- La₂Rh₂AsPO₂ (P4mm): DFT-r2SCAN absorption of a small sphere in water (400 to 700 nm) 12 μm²/μm³, absorption of a small sphere in water (700 to 1350 nm) 9.1 μm²/μm³